1. GeN2OSi (Cm): PBEsol d_min(Ge–first shell) 1.766 Å, distance from Ge to its farthest first-shell neighbor 1.844 Å